Crystal & System & Method & Remark & Result \\
\hline
lone osmium adatom on otherwise adsorbate-free β-Si3N4(0001) & - & r2SCAN+rVV10 & the surface is metastable, as it has a lower form & nearest-neighbor N distance at the saddle point of the minimum-barrier hop 1.85 Å; height h at the TS of the most favorable hop, above the top atom of the clean surface 1.44 Å; QTAIM (Bader) charge at the saddle point of the lowest-barrier hop 0.04 e; adatom spin moment magnitude (Hirshfeld) at the lowest-barrier hopping saddle point 1.94 μB \\
Si₂Ge≡Ge• centre near the SiO2/relaxed Si0.5Ge0.5(001) interface & 0.9 Å into the Si0.5Ge0.5 from interface 1, total charge 0, reaction: Ge-H + HF → Ge-F + H2 & r2SCAN+rVV10 & one path at one site in one model; not checked against measurements & Ea,fwd 1.79 eV; reverse energy barrier 0.91 eV; EFS − EIS 0.88 eV \\
4H-SiC & substitutional vanadium impurity at the silicon site adjacent to a carbon vacancy, 4H polytype, charge +2, spin 1/2, on the hexagonal site of C and the quasi-cubic site of Si, about Cs symmetry, nucleus: C with 3 Si at 1.89 to 1.90 Å and 1 V at 2.06 Å, 2.06 Å from the atom with the most spin & r2SCAN on HSE06 geometries & in a test radical the isotropic part was over 25% off the all-electron value & ¹³C isotropic hyperfine parameter a_iso -17.4 MHz; axial component b of the carbon-13 hyperfine tensor (A∥ = a + 2b) 1.37 MHz \\
reaction Ir(C2H4)2(acac)* → Ir(C2H4)(acac)* + C2H4* on Ir(211) precovered with 2.2 Si per nm² & 1.82 nm² cell, acac: acetylacetonate & harmonic transition-state theory on rev-vdW-DF2 & this method missed its lab check on clean surfaces' barriers; an adsorbed state may be short-lived; only an estimate, as no saddle converged; may be too fast, as any rise to the separated fragments isn't counted & lg(k_fwd/s⁻¹) at 200 °C 6.8; lg(k_fwd/s⁻¹) at 300 °C 7.8; lg(k_fwd/s⁻¹) at 400 °C 8.5 \\